DFT results

| Crystal | Symmetry | Case | Method | Remark | Result |
|---|---|---|---|---|---|
| 3C-SiC | F-43m | Te migration by the vacancy mechanism, path: the lowest for long-range travel, on Si's site, paired with a vacancy of Si, charge +1 | r2SCAN | a rival form or path lies close; not checked against measurements | pressure derivative of the migration barrier, dE_m/dP 12.6 Å3; rate of change of the diffusion barrier with equibiaxial tensile strain in the (001) plane, lowest value over orientations -359 meV/%; biaxial strain sensitivity of the activation energy for migration, (001) plane, tension positive, signed maximum over orientations -91 meV/%; (∂E_m/∂ε)_min over orientations, uniaxial stress along [110], tension positive -191 meV/%; max. dE_m/dε over orientations (uniaxial stress ∥ [110], tensile ε > 0) 19 meV/% |
| α-quartz SiO2 | P3_221 | Li_i-Ga_Si associate, charge 0, atom: O with 1 Si at 1.60 Å, 1 Ga at 1.86 Å and 1 Li at 1.91 Å, 1.9 Å from the defect | HSE06 ΔSCF on r²SCAN geometries | such values missed their lab check | ΔE_B(O 1s) relative to the perfect crystal -0.84 eV |
| C-doped Pca2₁ ZrO2 with C substituting on 1.56% of the anion sublattice and compensating O vacancies on 1.56% of O sites | - | stress-free, Zr32CO62 cell, uniform polarization reversal with oxygen crossing the cation planes, through Pbcm | PBEsol | the same calculation in r2SCAN+rVV10 missed its lab check; real films switch at far lower fields | theoretical intrinsic coercivity from the steepest slope of the polarization-reversal path, forward 15.6 MV/cm; E_c (intrinsic, max. path slope, backward) 15.6 MV/cm |
| amorphous In-Ga-Zn oxide (In:Ga:Zn = 2:1:3) | - | Ga atom (bonded to 4 O; 3.11 Å from the defect) at interstitial H (charge -1; as a hydroxyl; nearest metals Zn at 2.6 Å, Zn at 2.6 Å, In at 2.6 Å, In at 2.8 Å and In at 2.8 Å) | LAK on r²SCAN geometries | such values missed their lab check; a learned potential made the glass; it may ionize in a larger cell; metals trap two of the electrons, and in HSE06 such forms are almost never as stable as charge +1; includes a lasting rearrangement of the glass; the sign means little, as η is near 1 | C_Q (e²qQ/h) of ⁷¹Ga 13.4 MHz |